DFT results

Formula	Space group	System	Theory	Result
Fe4 Si3 Ti1	P4/mmm, No. 123	-1% biaxial strain in the (001) plane	TPSS	density of states N(E) averaged over approximately EF ± 0.2 eV 0.202 states/eV per atom
PdCuSn4	P4/mmm	+0.75% uniaxial strain along [001]	r²SCAN	density of states N(E) averaged over approximately EF ± 0.2 eV 0.318 states/eV per atom; E_strain 0.222 meV/atom; axial stress under uniaxial loading (tensile positive) 0.474 GPa
Co1 Ga5 Y1	P4/mmm, No. 123	-	r2SCAN+rVV10	density of states N(E) averaged over approximately EF ± 0.2 eV 0.252 states/eV per atom
V3Cr5	P4/mmm	-	r²SCAN	density of states N(E) averaged over approximately EF ± 0.2 eV 0.600 states/eV per atom